PBEsol ΔSCF on r²SCAN geometries gives a copper substitutional on gallium paired with a vacancy on the arsenic sublattice in zinc-blende gallium monoarsenide in F4̄3m (charge -1, atom: As with 1 Cu at 2.30 Å and 3 Ga at 2.41 to 2.43 Å, 2.3 Å from the defect) (remark: such values missed their lab check; one k-point can split like atoms by about 0.3 eV) an As 3d core-level shift relative to the perfect crystal of -0.65 eV.

r²SCAN+rVV10 gives the reaction SiH2I2(g) → SiH2I* + I* (dissociative adsorption; SiH2I goes to the Si rest atom and I to the Si adatom) at an adatom and the nearest rest atom (bare Si and bare Si) on clean Si(111) 2×2 surface with Si adatoms (periodic surface cell, 1.54 nm²) (remark: this method missed its lab check on barriers) a forward reaction barrier from the adsorbed state of 0.26 eV, a ΔE_TS with reactants at infinite separation as reference of -0.35 eV, an energy barrier of the reverse step of 2.10 eV and an overall reaction barrier, maximum energy rise from any state to a subsequent state of 0.26 eV.

r²SCAN ΔSCF on r²SCAN+rVV10 geometries predicts that a C atom (bonded to 3 H and C; 1.9 Å above the adsorbate-free surface's top heavy atom) of intact adsorbed AlEt3 on clean m-HfO₂(001) (surface concentration Γ = 0.95 nm⁻²) (remark: its lab check passed, but had no case like this; the surface is metastable, as it has a lower form; at best metastable, as a reacted form is lower) has a C 1s core-level binding energy (CLBE, from the surface's pre-adsorption vacuum level, aligned to one measured peak) of 290.32 eV.

LAK on r²SCAN geometries gives an O atom (bonded to 4 Zn at 1.96 to 2.00 Å) in non-crystalline Ga-Zn oxide of metal composition Ga:Zn = 1:2 (pristine structure from quench run 4) (remark: such values missed their lab check; a learned potential made the glass) a C_Q (e²qQ/h) of ¹⁷O of 2.14 MHz.

r²SCAN on r²SCAN+rVV10 geometries predicts that one Kr atom in a-La₂Si₂O₇ (diffusion bottleneck in a single cell, its center 1.75 Å from the closest atom of the guest-free glass, closest contact d(Kr–O) = 2.71 Å) (remark: not checked against measurements; a learned potential made the glass; bonds of the glass change; what the saddle joins is unconfirmed; one of the path's saddles is unconfirmed, so the barrier may be too low; a lower path may be missing) has an activation energy for permeation, from the gas phase to the top of the easiest path through the glass of 3.72 eV and a diffusion activation energy E_D (maximum along the most favourable pathway through the glass, measured from the most stable site) of 2.75 eV.

a mean-field microkinetic model on rev-vdW-DF2 (worse than guessing on published processes) predicts that NiCl₂/Al(CH₃)₃ thermal ALD of NiAl (NiCl₂ dosed first) on Al/Ni-terminated NiAl(110) (doses: 10 Pa for 2 s then 100 Pa for 10 s, with 5 s purges) (remark: this model missed its lab check; growth may be false or begin too cold, as the functionals may put it too far downhill; growth from the precursor alone may be false; saturation is unsure, as dense layers rebuild the surface; unlimited, CVD-like growth from an endless supply of gas, off the film's composition, with solid C favoured; not yet steady) has a net growth per cycle (GPC) of Al at 400 °C of 0.044 atoms/nm² and a net growth per cycle (GPC) of Ni at 400 °C of 0.42 atoms/nm².

r2SCAN predicts that an O atom (bonded to 2 In and 2 Zn; 3.17 Å from the defect) at an O vacancy with one H 3.5 Å away (charge -1; as H on metal; the missing O was bonded to 1 In and 3 Zn; the metals nearest to the vacant site are Zn at 1.5 Å, Zn at 2.0 Å, Zn at 2.1 Å, In at 2.1 Å and In at 3.5 Å) in non-crystalline In-Zn oxide of metal composition In:Zn = 1:3 (remark: not checked against measurements; a learned potential made the glass; it may ionize in a larger cell; metals trap two of the electrons, and in HSE06 such forms are almost never as stable as charge +1; without the cell's charged background, about 0.2 eV higher per unit of positive charge; with the core hole its sign may differ) has an initial-state ΔBE(O 1s) vs. the O mean in the defect-free film of 0.13 eV and an initial-state oxygen 1s core-electron binding energy minus that of the same atom without the defect of 0.15 eV.

r2SCAN predicts that an In atom (bonded to 6 O; to 7 O without the defect; 3.25 Å from the defect) at an O vacancy (charge +2; the missing O was bonded to 2 In and 1 Ga; nearest metals Ga at 2.3 Å, In at 2.5 Å, Zn at 2.6 Å, In at 2.9 Å and Zn at 3.2 Å) in amorphous InGaZnO4 (cooled at 3 K/ps) (remark: not checked against measurements; a learned potential made the glass; includes a lasting rearrangement of the glass; without the cell's charged background, about 0.2 eV higher per unit of positive charge; with the core hole its sign may differ) has an initial-state ΔBE(In 1s) vs. the In mean in the defect-free film of 0.41 eV and an initial-state indium 1s core-electron binding energy minus that of the same atom without the defect of -0.07 eV.

transition-state theory on PBEsol with r²SCAN+rVV10's prefactor gives a lone aluminum adatom at a B step on Al(111) whose edge has tantalum in every second site (remark: the same calculation in r2SCAN+rVV10 missed its lab check on barriers; the added element's arrangement is assumed) a hopping rate per path for step descent at 25 °C of 6.4e+08 s⁻¹, a hopping rate per path for step descent at 100 °C of 3.4e+09 s⁻¹, a hopping rate per path for step descent at 250 °C of 2.3e+10 s⁻¹ and a hopping rate per path for step descent at 400 °C of 6.6e+10 s⁻¹.

LAK on r²SCAN geometries predicts that an In atom (bonded to 5 O at 2.08 to 2.18 Å) in amorphous In-Ga-Zn-O (In:Ga:Zn = 2:3:1) (pristine structure from quench run 7) (remark: such values missed their lab check, which had only other elements; a learned potential made the glass) has a QCC C_Q for In-115 of 249 MHz.

r2SCAN predicts that an O atom (neighbours Ga at 1.84 Å (which has 3 O), Zn at 1.94 Å (4 O), Ga at 2.17 Å (5 O), In at 2.28 Å (5 O); 2.93 Å from the defect) at interstitial H (charge -1; as H on metal; nearest metals Ga at 1.6 Å, Zn at 1.8 Å, Ga at 3.1 Å, In at 3.2 Å and Ga at 3.3 Å) in amorphous In-Ga-Zn oxide (In:Ga:Zn = 1:3:2) (remark: not checked against measurements; a learned potential made the glass; usually not the lowest form at this charge; without the cell's charged background, about 0.2 eV higher per unit of positive charge; with the core hole its sign may differ) has an initial-state ΔBE(O 1s) vs. the O mean in the defect-free film of 0.07 eV and an initial-state oxygen 1s core-electron binding energy minus that of the same atom without the defect of 0.52 eV.

B3LYP-D4/C-PCM gives the first intermediate in the aqueous cleavage of the Si-N bond of Si(NH2)2(OH)-NHSiH3 (a cluster model of silicon nitride) by OH⁻ (6 further explicit waters, etchant at 1 mol/L, associative path; at this point: adduct) a length of the Si–N bond to the leaving group of 1.779 angstrom.

r2SCAN gives cleavage fracture on (0001) planes in carborundum in P6₃mc (6H crystal split into Si- and C-terminated halves between atomic planes separated by 1.89 Å) (remark: may depend on the slab's thickness) an unrelaxed W_sep at large separation of 7.485 J/m².

HSE06 gives a carbon substitutional on nitrogen paired with an oxygen substitutional on nitrogen in boron nitride in F4̄3m (charge +1, spin 1/2, about C1 symmetry, nucleus: B with 3 N at 1.56 to 1.59 Å and 1 C at 1.57 Å, 1.57 Å from the atom with the most spin) (remark: in a test radical the isotropic part was over 25% off the all-electron value) a boron-11 hyperfine tensor eigenvalue closest to zero of -6.65 MHz, a ¹¹B principal hyperfine component A_2 (intermediate in magnitude) of -12.6 MHz, a ¹¹B principal hyperfine component A_zz (largest in magnitude) of -13.7 MHz and a core-polarization correction to the ¹¹B Fermi-contact hyperfine coupling of 0.34 MHz.

optB88-vdW on rev-vdW-DF2 geometries predicts that an ordered monolayer of the carboxylic acid C13H26O2 (R-COOH → RCOO* + H*, R = dodecyl, H* on a surface anion) on unmodified MgO (100) surface (packing density 4.55 molecules/nm², 2 per supercell) (remark: this kind of calculation missed its lab check; such changes were mostly too negative) has a work function shift relative to the uncoated surface, from the vacuum potential step in the absence of band bending of 0.78 eV.

harmonic transition-state theory on rev-vdW-DF2 predicts that the reaction Rh(EtCp)(cod)* → Rh(cyclo[C(CHCH3)CHCHCHCH])(cod)* + H* on Rh(111) precovered with 5.7 NH per nm² (1.57 nm² cell, cod: 1,5-cyclooctadiene) (remark: this method missed its lab check on clean surfaces' barriers; may be too fast, as any rise to the separated fragments isn't counted) has a lg(k_fwd/s⁻¹) at 200 °C of 2.4, a lg(k_fwd/s⁻¹) at 300 °C of 4.3 and a lg(k_fwd/s⁻¹) at 400 °C of 5.7.

HSE06 gives nitrogen on oxygen's site with extra hydrogen near the interface of amorphous SiO₂ on amorphous InGaZnO₄, model 2 (in the amorphous InGaZnO₄, 3.5 Å away from interface 2) (remark: one site in one model; the passivant doesn't stay bonded at the defect; includes a wider rearrangement of the stack; an unsure charge correction; its depth differs with its charge; this method missed its lab check) a +6/+4 CTL referenced to the VBM of amorphous InGaZnO₄ of 1.06 eV and a +4/0 CTL referenced to the VBM of amorphous InGaZnO₄ of 1.13 eV.

HSE06 predicts that interstitial O near the interfaces of the Hf₀.₅Zr₀.₅O₂/SiO₂/Si(001) structure (0.2 Å into the amorphous SiO2 from interface 3, the second interface of SiO2 with Hf0.5Zr0.5O2, bonded to 1 Hf + 2 Si at charge -2) (remark: one site in one model; shallow levels aren't counted) has a charge state of lowest formation energy over the whole Si band gap of -2 e.

LAK on r²SCAN geometries gives an In atom (bonded to 5 O at 2.02 to 2.23 Å) in non-crystalline In-Zn oxide of metal composition In:Zn = 1:1 (pristine structure from quench run 6) (remark: such values missed their lab check, which had only other elements; a learned potential made the glass) a QCC C_Q for In-115 of -323 MHz.

r2SCAN predicts that Zrᵢ migration in sinoite (disilicon dinitride oxide) (path: the lowest for long-range travel along one line, charge +2) (remark: not checked against measurements) has an activation barrier for hopping of 1.23 eV and a migration volume (positive if pressure raises the barrier) of 3.6 Å3.

harmonic transition-state theory on optB88-vdW//rev-vdW-DF2 predicts that the reaction Mo(CH2CHCH2)Cp(CO)2* + O* → Mo(cyclo[CCHCHCHCH])(CH2CHCH2)(CO)2* + OH* on Mo(110) (remark: the same calculation in rev-vdW-DF2 missed its lab check on barriers; an adsorbate's ring lies on the surface, and has nearly left its metal) has a log₁₀(k_−1/s⁻¹), reverse step, per site with θ = 1 for each reacting adsorbate, T = 300 °C of 1.1.

HSE06 gives a boron substitutional on silicon paired with a fluorine substitutional on oxygen in hafnon (hafnium(IV) silicate) (charge +1, spin 1/2, about Cs symmetry, nucleus: Si with 4 O at 1.62 to 1.63 Å, 3.2 Å from the atom with the most spin) (remark: the isotropic part lacks core polarization) a ²⁹Si a_iso of 1.37 MHz and an anisotropic part b of the silicon-29 hyperfine interaction (where A∥ = a + 2b) of -0.34 MHz.

r²SCAN + one-dimensional multiphonon theory with HSE06 coupling gives a carbon substitutional on aluminum in corundum (aluminum(III) oxide) (total magnetization (μB): 1 for q = 0, 0 for q = -1) (remark: it has rearranged away from the named sites; from an extrapolated curve; other routes probably dominate; such values missed their lab check badly, and real capture can be far faster) a direct multiphonon hole capture cross-section at room temperature, charge state -1 of 4.8e-18 cm².

RPBE//rev-vdW-DF2 gives the loss of one H atom from adsorbed WO(C₂H₅)Cl₃ to the W(110) surface, leaving WO(C₂H₄)Cl₃* and H* (remark: this method puts whole depositions too far uphill) a reaction energy E_rxn, non-interacting separate adsorbates of -0.70 eV.